t-Hf0.5Zr0.5O2 (112) slab in vacuum (P42/nmc, 8 cation layers), 1 NH3 adsorbed on each side of the slab per 37 Å² cell, Hf and Zr on alternating planes, indexed to a 3.6 × 3.6 × 5.2 Å bulk cell by r²SCAN+rVV10 (remark: not checked against measurements; it may have no barrier to the lower form; sensitive to the arrangement of H; only metastable) -> average bond length of 1-fold cation-coordinated NH2 at the termination with the lower vacuum level 2.04 angstrom, mean Bader charge on NH2 coordinated to 1 cation on the lower-vacuum-level side -0.58 e, average M–O_3c bond length at the lower-vacuum-level surface 2.09 angstrom, mean Bader (AIM) charge per O atom bonded to 3 cations at the face whose vacuum level lies lower -1.31 e, average bond length of 1-fold cation-coordinated OH at the termination with the lower vacuum level 1.96 angstrom, mean Bader charge on OH coordinated to 1 cation on the lower-vacuum-level side -0.65 e